DFT results

formula	space group	system	functional	remark	result
W	Im-3m	Ta on W's site at the ⟨100⟩ edge dislocation, Burgers vector ⟨100⟩, line along ⟨011⟩, glide plane (011), one defect per 8.9 Å of line	DFT (PBEsol)	-	d_NN(Ta) in the bulk 2.75 Å; Löwdin partial charge of Ta in bulk material 0.07 e
Ru	No. 194	Al_Ru–P_Ru defect pair, 2.90 Å pair in a 96-site cell, parent sites 2.65 Å apart, 2 host atoms common to both first shells	r2SCAN meta-GGA	-	change in relaxation volume upon pair formation 0.3 Å^3; largest displacement among the host lattice atoms 0.04 Å; QTAIM atomic charge q(Al) 1.98 e; d_min(Al-Ru) 2.65 Å; displacement of Al from the ideal lattice site 0.04 Å; QTAIM atomic charge q(P) -0.37 e
Ir_Al in Al₃Ta(110) (Al termination, depth 1.1 Å)	-	-	RPBE on rescaled rev-vdW-DF2 geometries	the same calculation in rev-vdW-DF2 missed its lab check on pure metals	E_sub (Ir replacing Al, solid Ir and Al as references) -0.24 eV; segregation energy relative to the equivalent site 4.0 Å below the surface (negative if this site is favored) -0.71 eV
Q³ α-cristobalite SiO₂(101) surface (4.9 SiOH nm⁻²)	-	those unreacted O-H bonds that were held in place (4 per cell) around the step Mo(CO)6 → Mo(CO)5* + CO, slab model with a cell area of 1.6 nm²	finite-field PBEsol	not checked against measurements; the product may have lower forms; each bond is taken as a local mode	post-reaction IR intensity summed over their stretching modes, with the field perpendicular to the surface 27 km/mol